Calculations on gaseous SnCl2(OH2) with PBE0-D3(BJ) yield a Sn-Cl internuclear separation (center-ligand) of 2.418 Å, a Sn-O internuclear separation (center-ligand) of 2.382 Å, an intrinsic atomic orbital (IAO) charge of the central Sn atom of 0.79 e and a QTAIM charge on the central Sn of 1.26 e.

With ωB97X-D3(BJ), we obtain for gaseous SnCl2Br2⁻ (doublet, anion of: dibromodichlorotin) a central atom–ligand distance d(Sn–Cl) of 2.386 Å, a central atom–ligand distance d(Sn–Br) of 2.647 Å, a Br–Sn–Br valence angle of 146 deg, an angle Br-Sn-Cl of 101 deg and a Cl–Sn–Cl valence angle of 100 deg.

Calculations on gaseous SnCl with PBE0-D3(BJ) (remark: spin-orbit coupling is treated only roughly) yield a Sn-Cl internuclear separation (center-ligand) of 2.369 Å, an intrinsic atomic orbital (IAO) charge of the central Sn atom of 0.39 e and a QTAIM charge on the central Sn of 0.62 e.

Calculations on gaseous SnCl2(AsH3) (name: (arsine)dichlorotin) with ωB97X-D3(BJ) yield a central atom–ligand distance d(Sn–Cl) of 2.400 Å, a Sn–As distance of 2.822 Å, an angle As-Sn-Cl of 80 deg and a Cl–Sn–Cl valence angle of 97 deg.

With ωB97X-D3(BJ), we obtain for gaseous SnCl2(NMe2)2 (name: dichlorobis(dimethylamido)tin) a central atom–ligand distance d(Sn–Cl) of 2.314 Å, a central atom–ligand distance d(Sn–N) of 1.984 Å, a Cl–Sn–Cl valence angle of 106 deg, a Cl-Sn-N bond angle (min.) of 107 deg, a largest ∠Cl–Sn–N of 114 deg and a N–Sn–N valence angle of 109 deg.

Calculations on gaseous SnCl⁻ (triplet, anion of: tin monochloride) with ωB97X-D3(BJ) yield a Sn–Cl distance of 2.513 Å.

With ωB97X-D3(BJ), we obtain for the gas-phase ligand-exchange reaction SnCl$_{4}$ + BH$_{3}$ → SnHCl$_{3}$ + BH$_{2}$Cl a Sn–Cl interatomic distance for the bond that reacts in the first reactant of 2.28 Å, a MBO(Sn–Cl) for the reacting bond in the first reactant of 1.04, a q$_{Hirshfeld}$(Sn) in the first reactant of 0.56 e, a d(B–H) of the reacting bond in the second reactant of 1.20 Å, a Mayer bond index for the B-H bond that reacts in the second reactant of 0.98 and a Hirshfeld charge of the boron atom in the second reactant of 0.18 e.

With ωB97X-D3(BJ), we obtain for the SnCl$_{3}$ + CH$_{3}$Cl abstraction channel of the gas-phase SnCl$_{4}$ + CH$_{3}$ reaction a Sn–Cl interatomic distance for the bond that reacts in the first reactant of 2.28 Å, a MBO(Sn–Cl) for the reacting bond in the first reactant of 1.04 and a q$_{Hirshfeld}$(Sn) in the first reactant of 0.56 e.